- Mg4ZnIn5(100) surface (space group P-1), 10.1-Å-thick slab: hybrid DFT (HSE06) calculated band gap 0.0 eV
- Ag5Al(10-10) surface (space group P-62m), 8.6-Å-thick slab: HSEsol calculated band gap 0.0 eV
- SnGeHf2Br12 (space group C2/m): MS0 calculated band gap 2.5 eV
- Sr2Pd, (001) film, ~10 Å thick: SOGGA calculated band gap 0.0 eV
- BaGa4(100) surface (space group I4/mmm), 13.6-Å-thick slab: DFT (r2SCAN) calculated band gap 0.0 eV
- Co2NiTe6 (space group P-31m), sheet, 1-layer slab: hybrid DFT (HSE06) calculated band gap 0.0 eV
- BeSnSb2, (110) film, about 11 Å thick (on the ordered crystal's own axes), with Bi for the outermost Sb: DFT (r2SCAN) calculated band gap 0.0 eV
- K2CdSbH(010) surface (space group P21/m), 9.6-Å-thick slab: DFT (r2SCAN) calculated band gap 1.7 eV
- CuZrP2(100) surface (space group P4/nmm), 7.1-Å-thick slab: DFT (PBEsol) calculated band gap 0.0 eV
- WVO4 (space group Pmn21): DFT (r2SCAN) calculated band gap 0.0 eV
- Zr2Ta3Ge4(010) surface (space group P21/c), 6.9-Å-thick slab: r²SCAN+SOC calculated band gap 0.0 eV
- Ni2ZrGe2(100) surface (space group P4/nmm), 3.8-Å-thick slab: TM calculated band gap 0.0 eV
- YAuO2 (space group P63/mmc): DFT (LDA) calculated band gap 2.7 eV
- Sc8BiSbSe6 (space group Cmmm): hybrid DFT (HSE06) calculated band gap 0.0 eV
- Ir3Rh (space group Pm-3m): hybrid DFT (HSE06) calculated band gap 0.0 eV
- LiMgBN2(100) surface (space group I-4m2), 11.3-Å-thick slab: DFT (PBEsol) calculated band gap 2.5 eV
- SrMn2F6 (space group P-31m), (10-11) surface, 3.5 Å film: hybrid DFT (HSE06) calculated band gap 4.5 eV
- HfO2 (space group Pmn21): DFT (PBEsol) calculated band gap 3.6 eV [experimental value: HfO2 (phase not stated): band gap 5.6 eV (approximate, gate dielectric)]
- La2Zn2CdGa2 (space group C2/m): hybrid DFT (HSE06) calculated band gap 0.0 eV
- MgCdSeTe (space group Cc): r²SCAN+D3(BJ)-ATM calculated band gap 2.0 eV
- BaCu4As2(10-10) surface (space group R-3m), 3.6-Å-thick slab: hybrid DFT (HSE06) calculated band gap 0.0 eV
- stannite Cu2HgGeS4 (space group I-42m): HSE12 calculated band gap 1.4 eV [experimental value: Cu2HgGeS4 (high-temperature orthorhombic, Pmn21): band gap 1.6 eV]
- PtIn5(110) surface (space group I4/mcm), 3.5-Å-thick slab: hybrid DFT (HSE06) calculated band gap 0.0 eV
- VSn2S2Se4 (space group Cm): HSEsol calculated band gap 0.0 eV